Calculated properties

With DFT-PBE, we obtain for HfZrCN (P6̄m2, #187) (2:2 superlattice) an average volume per atom of 12.4 Å^3/atom.